| formula | symmetry | case | functional | result |
|---|---|---|---|---|
| GaAl2PAs2 | P3m1 | at 3 GPa | DFT (PBEsol) | volume change -3.570 % |
| Pt<sub>4</sub>Ni<sub>4</sub>Pd<sub>3</sub>Si<sub>5</sub> | No. 6 | [010]–[001] shear strain: +2.25% | DFT (PBEsol) | average nearest-neighbour interatomic distance 2.335 Å; shortest bond length from Pd to its first coordination sphere 2.371 Å; largest Pd–ligand distance in the first coordination shell 2.981 Å |